Computed values

[GGA-PBEsol] rhombohedral BiFeO3 in No. 161, +5.4% shear deformation between [1-100] and [11-20]: calculated band gap Eg = 0.82 eV
[N12] Bi3CuSiSe7 in P63: electron effective mass m* = 0.28 m_e
[GGA-PBEsol] CaLaPt2Ni6B2 in No. 191, (0001) plane strained biaxially by +1%: average DOS within approximately ±0.4 eV of the Fermi level = 0.469 states/eV per atom, strain-induced change in total energy = 2.541 meV/atom, mean biaxial stress (tension positive) = 3.057 GPa
[r2SCAN+SOC] V2NbGa2 in P4/mbm, -1.6% uniaxial strain along [110]: average DOS within approximately ±0.2 eV of the Fermi level = 0.469 states/eV per atom
[r²SCAN] NiCuIn2Bi4 in P3m1: average volume per atom = 25.7 A^3/atom
[DFT-LDA] Cd3ZnSe2Te2 in No. 160: formation energy per atom = -0.34 eV atom⁻¹
[PET-OMat-S (machine-learned potential)] CoGaAl2 in No. 63: average volume per atom = 14.4 A^3/atom
[r2SCAN-L] CoAg in No. 166, (0001) plane strained biaxially by +1.6%: average DOS within approximately ±0.2 eV of the Fermi level = 0.682 states/eV per atom, ⟨vF⟩ = 4.544 10⁵ m/s, spin polarization near the Fermi level = -59.21 %, largest local spin magnetic moment μ_spin = 1.844 μB